Formula; Symmetry; Case; Method; Remark; ¹⁷⁷Hf Fermi contact hyperfine interaction [MHz]; Axial part (A∥ − A_iso)/2 of the ¹⁷⁷Hf hyperfine tensor [MHz]
monoclinic HfO2; P21/c; C on O's site next to W on Hf's site, charge -2, spin 1, on the O site with 4 Hf at a mean 2.20 Å, about C1 symmetry, nucleus: Hf with 7 O at 2.02 to 2.31 Å, 3.29 Å from the atom with the most spin; r2SCAN on HSE06 geometries; "hardly checked against measurements for such a metal; the isotropic part lacks core polarization"; 6.74; 0.15